CsCl-type YAl | HSEsol | atomic volume 23 Å³ per atom
InGaAl2B2Sb6 in Cm | HSE06 hybrid DFT | atomic volume 26 Å³ per atom